First-principles data

compound, system, theory, remark, result
α-cristobalite SiO₂(101) surface with 2.4 OSi(CH3)3 and 2.4 OH groups per nm², "C atom (in C2H6N; bonded to 3 H and N; C-N 1.46 Å; one of 2 alike) of reacted Sn(NMe2)4 (split into C4H12N2Sn (with no bond to the surface), C2H6N (on Si) and C3H9N (with CH3 from the slab, with no bond to the surface)), θ = 0.61 nm⁻²", r2SCAN ΔSCF on r2SCAN+rVV10 geometries, not checked against measurements; one of several forms of this termination; other products may be lower, shift in C 1s binding energy from that of C bonded to 3 H and N in tetrakis(dimethylamido)tin(IV) vapour -0.26 eV; initial-state contribution to the C 1s core-level shift relative to C bonded to 3 H and N in gas-phase Sn(NMe2)4 0.21 eV; final-state (screening) part of the C 1s shift (relative to C bonded to 3 H and N in gaseous Sn(NMe2)4) -0.47 eV
Ru(0001)-(2×2) with 0.25 ML of O in hcp sites, "C atom (in C3H9AlN; bonded to 3 H and N; one of 3 alike) of reacted AlH3(NMe3) (split into C3H11AlN (on O and Ru) and H (on Ru)), θ = 0.99 nm⁻²", PBEsol ΔSCF on r2SCAN+rVV10 geometries, not checked against measurements; other products may be lower; the hole is probably overscreened in this small cell, "core-level C 1s binding-energy shift (relative to C bonded to 3 H and N in gaseous AlH3(NMe3), after adding the adsorbate-free surface's work function) 0.31 eV"